Calculated properties

Task: estimate the r2SCAN+SOC result for tetragonal K4Cd4As2BiSb (space group I4mm).
Answer: E_form -0.50 eV/atom

Q: What does PBEsol+D3 give for rhombohedral CsNa2Au3Sb2 (cesium sodium gold antimonide) (space group R-3m)?
A: The E_form is -0.28 eV/atom.

Q: What does AM05 give for tetragonal BeCd3S4 (beryllium cadmium sulfide) (space group I-42m) (remark: doubtful: it includes the strain energy of another functional's geometry)?
A: The E_form is -0.66 eV/atom.

Task: estimate the PBEsol result for monoclinic intermetallic Rh3Cu7 (space group Cm).
Answer: E_form 0.06 eV/atom

Task: estimate the optPBE-vdW result for Sr2ZrPd3Sb4 (space group P-4m2).
Answer: E_form -0.76 eV/atom

Task: estimate the SevenNet-0 (machine-learned potential) result for trigonal intermetallic Co8RuIr (space group P3m1).
Answer: E_form 0.07 eV/atom

Q: What does r2SCAN+rVV10 give for WSnSe4 (space group Cm)?
A: The E_form is -0.23 eV/atom.

Q: What does WC give for orthorhombic MoW2Ge (molybdenum tungsten germanide) (space group Ama2) (remark: doubtful: it includes the strain energy of another functional's geometry)?
A: The E_form is 0.05 eV/atom.

Q: What does PBEsol give for monoclinic Pd3Ni3Ge2Si2 (space group Cm)?
A: The E_form is -0.41 eV/atom.

Task: estimate the PET-OMat-S (machine-learned potential) result for La2Pt4GaAl3 (space group P-4m2).
Answer: E_form -1.09 eV/atom

Task: estimate the PBEsol result for tetragonal intermetallic LaNiGa5 (space group P4/mmm).
Answer: E_form -0.47 eV/atom

Q: What does MACE-MPA-0 (machine-learned potential) give for orthorhombic intermetallic Fe5PtPdNi (space group Immm)?
A: The E_form is -0.04 eV/atom.

Task: estimate the r2SCAN+SOC result for ZrRuSi (space group Ima2) (remark: doubtful: it includes the strain energy of another functional's geometry).
Answer: E_form -1.00 eV/atom

Q: What does HSE06 give for Ba4As2O (space group I4mm) (remark: doubtful: it includes the strain energy of another functional's geometry)?
A: The E_form is -1.68 eV/atom.

Q: What does HSE06 give for rhombohedral CsIF6 (space group R-3)?
A: The E_form is -1.96 eV/atom.

Task: estimate the LAK result for tetragonal intermetallic YAu2InAl (space group P4/nmm).
Answer: E_form -0.55 eV/atom

Q: What does rev-vdW-DF2 give for hexagonal GeC (space group P6_3/mmc)?
A: The E_form is 0.81 eV/atom.

Q: What does vdW-DF3-opt2 give for InAl4Sb2As3 (space group I-4m2)?
A: The E_form is -0.31 eV/atom.

Task: estimate the MACE-MPA-0 (machine-learned potential) result for trigonal In3Al2BAs6 (space group P3m1).
Answer: E_form -0.11 eV/atom

Task: estimate the r2SCAN result for BaPtZnGa2 (space group I-4m2).
Answer: E_form -0.59 eV/atom

Task: estimate the PBEsol result for tetragonal intermetallic Lu4FeZn3 (space group P4/mmm).
Answer: E_form -0.24 eV/atom

Q: What does r2SCAN give for V2MoSe6 (space group P1) (P1 order) (remark: doubtful: it includes the strain energy of another functional's geometry)?
A: The E_form is -0.72 eV/atom.

Q: What does mBEEF give for YTaIr2Sb2 (space group Pmn21) (remark: doubtful: it includes the strain energy of another functional's geometry)?
A: The E_form is -0.88 eV/atom.

Q: What does PBEsol give for tetragonal intermetallic Mn2FeSn (space group P4/mmm)?
A: The E_form is 0.11 eV/atom.